Calculated properties

formula  system  theory  remark  result
GaN (wurtzite), Sc content 25% of cation sites  (0001) film under 0% biaxial strain, one quasirandom Ga36Sc12N48 supercell, lowest of the unconstrained polarization-reversal paths found, 48 f.u. reversed  r²SCAN+rVV10  not checked against measurements  polarisation switching barrier 97.1 meV per formula unit
Hf0.5Zr0.5O2:Y (Pca2₁, 6.25% cation-site substitution, 1.56% of O sites vacant for charge balance)  -1% biaxially strained (001) film, disorder represented by a single Hf15Zr15Y2O63 SQS, concerted polarization flip, polar and spacer layers exchanging roles  HSE06 on r²SCAN+rVV10 geometries  not checked against measurements  polarisation switching barrier 48.1 meV per formula unit
HfO2:Ca (Pca2₁, 3.12% cation-site substitution, 1.56% of O sites vacant for charge balance)  -3% biaxially strained (111) film, disorder represented by a single Hf31CaO63 SQS, concerted polarization flip via Pbcm as the oxygens pass between cations from one side of their plane to the other  PBEsol  not checked against measurements  polarisation switching barrier 138.3 meV per formula unit; energy of the switched state referenced to the as-built state, dopants staying on the same sites 0.8 meV per formula unit; half the switched polarization along c 64.8 μC cm⁻²
Al0.75Sc0.25N (wurtzite), Ga content 16.7% of cation sites  (0001) film, +2% biaxial strain, Al28Sc12Ga8N48 SQS cell, homogeneous polarization switching via the h-BN-like structure  r²SCAN+rVV10  not checked against measurements  polarisation switching barrier 206.4 meV per formula unit; energy of the switched state referenced to the as-built state, dopants staying on the same sites 4.5 meV per formula unit
Al,Ti-codoped polar orthorhombic (Pca2_1) Hf0.5Zr0.5O2 with Al on 12.5% and Ti on 6.25% of the cation sites and compensating vacancies on 3.12% of the O sites  cell relaxed to zero stress, single Hf13Zr13Al4Ti2O62 SQS, lowest-energy polarization inversion path found with no imposed uniformity, 32 f.u.  HSE06 on r²SCAN+rVV10 geometries  not checked against measurements; a more distorted form of the stress-free polar phase is lower  polarisation switching barrier 12.4 meV per formula unit
Zn-substituted wurtzite Al0.67Sc0.33N, 6.25% on cation sites, with 2.08% of N sites vacant to compensate  cell relaxed to zero stress, single Al29Sc16Zn3N47 SQS, lowest-energy polarization inversion path found with no imposed uniformity, 48 f.u.  PBEsol  not checked against measurements  polarisation switching barrier 59.4 meV per formula unit
Hf0.5Zr0.5O2:Ti (Pca2₁, Ti on 25% of cation sites)  cell relaxed to zero stress, single Hf12Zr12Ti8O64 SQS, lowest-energy polarization inversion path found with no imposed uniformity, 32 f.u.  r²SCAN+rVV10  not checked against measurements; the saddle is unconfirmed  polarisation switching barrier 9.4 meV per formula unit
HfO2:Ce (Pca2₁, Ce on 6.25% of cation sites)  (111) film under +3% biaxial strain, one quasirandom Hf30Ce2O64 supercell, lowest of the unconstrained polarization-reversal paths found, 32 f.u. reversed  LDA  not checked against measurements  polarisation switching barrier 18.2 meV per formula unit
hexagonal wurtzite GaN containing scandium on 16.7% of cation sites, arranged as whole columns along [0001]  stress-free Ga40Sc8N48 supercell, lowest-barrier unconstrained polarization reversal pathway found in 48 f.u.  LDA  not checked against measurements  polarisation switching barrier 100.2 meV per formula unit
O-substituted wurtzite Al0.75Sc0.25N (anion-site fraction 12.5%) with compensating cation vacancies (cation-site fraction 4.17%)  cell relaxed to zero stress, single Al34Sc12N42O6 SQS, lowest-energy polarization inversion path found with no imposed uniformity, 48 f.u.  LDA  not checked against measurements  polarisation switching barrier 67.1 meV per formula unit
polar orthorhombic (Pca21) ZrO2 with Sc on 3.12% of the cation sites and Nb on 3.12% of the cation sites  no applied stress, one quasirandom Zr30ScNbO64 supercell, single-domain homogeneous reversal, Pbcm-mediated, O crossing from one side of the cation planes to the other  PBEsol  not checked against measurements  polarisation switching barrier 133.1 meV per formula unit; energy of the switched state referenced to the as-built state, dopants staying on the same sites -0.2 meV per formula unit; half the switched polarization along c 66.5 μC cm⁻²
wurtzite ZnO with Mg on 33.3% of the cation sites  (0001) film at -1% biaxial strain, one quasi-random Zn32Mg16O48 cell, uniform polarization reversal through the layered hexagonal structure  LDA  not checked against measurements  polarisation switching barrier 272.0 meV per formula unit; energy of the switched state referenced to the as-built state, dopants staying on the same sites -0.1 meV per formula unit
polar orthorhombic (Pca21) ZrO2 with Ga on 3.12% of the cation sites and Nb on 3.12% of the cation sites  all stresses relaxed to zero, one SQS model Zr30GaNbO64, homogeneous (not domain-wall) switching with polar and spacer layers swapped  HSE06 on r²SCAN+rVV10 geometries  not checked against measurements; the band's highest image may be no saddle; may be too low, as this method's own top may lie elsewhere; another path to the same state is lower  polarisation switching barrier 23.7 meV per formula unit
Al0.83Sc0.17N (wurtzite), Ga content 33.3% of cation sites  σ = 0, Al24Ga16Sc8N48 SQS (one configuration), homogeneous P reversal, wurtzite → h-BN-like → inverted wurtzite  r²SCAN+rVV10  not checked against measurements  polarisation switching barrier 249.2 meV per formula unit; energy of the switched state referenced to the as-built state, dopants staying on the same sites 1.9 meV per formula unit
HfO2:Zr (Pca2₁, Zr on 25% of cation sites)  all stresses relaxed to zero, one SQS model Hf24Zr8O64, homogeneous (not domain-wall) switching with polar and spacer layers swapped  r2SCAN  not checked against measurements; another path to the same state is lower  polarisation switching barrier 67.5 meV per formula unit
wurtzite AlN with Be on 4.17% of the cation sites and O on 4.17% of the anion sites  σ = 0, Al46Be2N46O2 SQS (one configuration), homogeneous P reversal, wurtzite → h-BN-like → inverted wurtzite  r2SCAN  not checked against measurements  polarisation switching barrier 236.1 meV per formula unit; energy of the switched state referenced to the as-built state, dopants staying on the same sites 0.8 meV per formula unit; half the switched polarization along c 134.1 μC cm⁻²